DFT-r2SCAN run on added chlorine atom in amorphous W2N, mean over cells, at the most stable site (remark: a most stable site has a host atom moved to another place, and a lower one may have been missed; a learned potential made the glass) finished: first-neighbour distance of Cl = 2.41 Å, first-shell coordination number of Cl = 5.7
harmonic transition-state theory on r2SCAN+rVV10//rev-vdW-DF2 run on reaction Al(N(CH3)2)3* → Al(N(CH3)2)2* + N(CH3)2* on Al/Ni-terminated NiAl(110) precovered with 12.2 Al per nm², 1.64 nm² cell (remark: the same calculation in rev-vdW-DF2 missed its lab check on clean surfaces' barriers; may be too fast, as any rise to the separated fragments isn't counted) finished: log10 of the rate constant of the forward reaction in s⁻¹ at 200 °C = 4.9, log10 of the rate constant of the forward reaction in s⁻¹ at 300 °C = 6.1, log10 of the rate constant of the forward reaction in s⁻¹ at 400 °C = 7.0, common logarithm of the reaction probability per molecule striking the surface from the gas at 300 °C = 0.0